When BiFeO3 (bismuth ferrite) (#160) is calculated with optB88-vdW, the magnetic moment is 0.88 μB/atom. Experiment gives BiFeO3 (perovskite) a saturation moment per atom of 0.01 μB (in a saturating field, 5 K, weak ferromagnetism of canted antiferromagnet, epitaxial film, SQUID magnetometry). When Fe1 K1 O3 (#221) (lattice fixed to that of KOsO3) is calculated with DFT (PBEsol), the magnetic moment is 0.85 μB/atom. When NbW2Mo3Co7 (R3m) (-3.6% biaxial strain in the (0001) plane) is calculated with DFT (PBEsol), the magnetic moment is 0.00 μB/atom. We ran r²SCAN-L on Al1 In2 O6 Ti1 (#146) (+2% equibiaxial strain in (0001)) and found that its magnetic moment is 0.09 μB/atom. When S3 Se5 V1 W3 (#156) is calculated with r²SCAN+D3(BJ), the magnetic moment is 0.08 μB/atom. When Ni1 Pd4 (#166) (alternating spin-up and spin-down (0001) planes) is calculated with BEEF-vdW, the magnetic moment is 0.00 μB/atom. We ran HISS on Au1 Co1 Ir2 Y2 (#12) and found that its magnetic moment is 0.35 μB/atom. We ran SOGGA on Co4NiCu3 (R-3m) (+1% biaxial strain in the (10-10) plane) and found that its magnetic moment is 0.88 μB/atom.